Computed values

formula	symmetry	case	theory	mean outward displacement of first-shell atoms from the defect site [Å]	maximum host-atom displacement [Å]
InGa2Al3P6	P31m	neutral P vacancy (next to 3 Al and 1 Ga), 36-atom cell	PBE	-0.119	0.364
CuPt-ordered In₀.₅Ga₀.₅Sb	-	neutral vacancy on the indium sublattice, 28-atom cell	PBE	-0.437	0.534
B₅N₃As₂	R3m, no. 160	neutral vacancy on the nitrogen sublattice (site 3 of 3), 40-atom cell	PBEsol	-1.550	1.550
cupric oxide	P4₂/mmc, no. 131	neutral vacancy on the copper sublattice, 32-atom cell	PBEsol	0.184	0.189